Relaxed structures from a DFT study of a free-standing 0.71 nm thick (111) film of Au (Fm-3m); 3 atomic layers, with 6.8 Cl atoms/nm² adsorbed in an ordered layer on the top face

They can include metastable forms, forms that only their symmetry keeps from distorting, and reference structures, such as a clean host or a free molecule. Many lattices were held, and may come from another functional.

A film (6 Au and 1 Cl atoms), relaxed in PBEsol:
7
Lattice="4.3776 2.5274 0 -1.4592 2.5274 0 0 0 19.8" pbc="T T F"
Au -0.009 1.687 7.54
Au 2.902 1.712 7.516
Au 0.034 3.347 9.847
Au 2.928 3.391 9.878
Au 1.635 2.474 12.145
Au -1.369 2.432 12.186
Cl 0.845 1.223 14.148

A film (6 Au and 1 Cl atoms), relaxed in r2SCAN:
7
Lattice="4.3776 2.5274 0 -1.4592 2.5274 0 0 0 19.8" pbc="T T F"
Au -0.102 1.567 7.492
Au 1.34 4.109 7.519
Au -0.087 3.257 9.94
Au 2.804 3.303 9.886
Au 4.312 2.582 12.238
Au 1.322 2.526 12.29
Cl 2.848 2.503 14.287

A film (6 Au and 1 Cl atoms), relaxed in PBEsol:
7
Lattice="4.3776 2.5274 0 -1.4592 2.5274 0 0 0 19.8" pbc="T T F"
Au 0.007 1.701 7.533
Au 2.936 1.707 7.579
Au 1.446 0.847 9.859
Au 2.938 3.393 9.902
Au 1.439 2.527 12.137
Au 4.365 2.532 12.215
Cl 0.012 0.019 14.584

A film (6 Au and 1 Cl atoms), relaxed in r2SCAN:
7
Lattice="4.3776 2.5274 0 -1.4592 2.5274 0 0 0 19.8" pbc="T T F"
Au -0.009 1.692 7.449
Au 2.921 1.698 7.508
Au 1.448 0.848 9.854
Au 2.935 3.392 9.904
Au 0.001 0.012 12.25
Au 1.451 2.534 12.201
Cl 0.019 0.023 14.642
